Simulation summary

WS2 (space group P63/mmc), -1% isotropic strain within the (0001) plane by PBE+D3(BJ) → strain perpendicular to the (0001) plane 0.335 %
LiTaO3 (space group R-3c), +4.5% isotropic strain within the (0001) plane by r2SCAN → strain perpendicular to the (0001) plane -2.938 %
klockmannite CuSe (space group P63/mmc), +3% isotropic strain within the (0001) plane by PBE → strain perpendicular to the (0001) plane -1.122 %
LaLuY2O6 (space group P3m1), -2.25% isotropic strain within the (0001) plane by PBE → strain perpendicular to the (0001) plane 2.586 %
CuNiSe2 (space group P3m1), -1% isotropic strain within the (0001) plane by r2SCAN → strain perpendicular to the (0001) plane 0.817 %
Ti8C5 (space group R-3m), +1% biaxial strain in the (0001) plane by PBEsol → strain perpendicular to the (0001) plane -0.557 %
MoSiC2 (space group P63mc), +2% isotropic strain within the (0001) plane by PBEsol → strain perpendicular to the (0001) plane -1.093 %
PdTe2 (space group P-3m1), -2% biaxial strain in the (0001) plane by PBE → strain perpendicular to the (0001) plane 2.230 %
Al2NP (space group P3m1), +2% isotropic strain within the (0001) plane by PBEsol → strain perpendicular to the (0001) plane -1.020 %
2H-MoTe2 (space group P63/mmc), +4.5% biaxial strain in the (0001) plane by rev-vdW-DF2 → strain perpendicular to the (0001) plane -2.252 %
GaAlNAs (space group P3m1), +0.8% isotropic strain within the (0001) plane by PBEsol → strain perpendicular to the (0001) plane -0.458 %
PdTeSe (space group P3m1), +3% isotropic strain within the (0001) plane by PBE+D3(BJ) → strain perpendicular to the (0001) plane -3.623 %
NbSiC2 (space group P3m1), -1% biaxial strain in the (0001) plane by PBE → strain perpendicular to the (0001) plane 0.570 %
Zn7S4Se3 (space group R3m), +0.8% isotropic strain within the (0001) plane by r2SCAN → strain perpendicular to the (0001) plane -0.465 %
alpha-MoB2 (space group P6/mmm), -1% isotropic strain within the (0001) plane by PBEsol → strain perpendicular to the (0001) plane 1.101 %
VNb3S4Se4 (space group P-3m1), -2% isotropic strain within the (0001) plane by PBE+D3(BJ) → strain perpendicular to the (0001) plane 1.135 %